Calculated properties

Q: What does GGA-PBEsol give for B diffusion in fcc Ir (bulk) (remark: the same calculation in r2SCAN missed its lab check)?
A: The substitutional B energy relative to the most stable B site there is 0.79 eV and the energy difference between interstitial B and the most stable state of B there is 0.00 eV.

Task: estimate the GGA-PBEsol result for B diffusion along the Σ7 (321)[-111] symmetric tilt grain boundary in bcc Mo (remark: the same calculation in r2SCAN missed its lab check).
Answer: substitutional B energy relative to the most stable B site there 1.04 eV and energy difference between interstitial B and the most stable state of B there 0.00 eV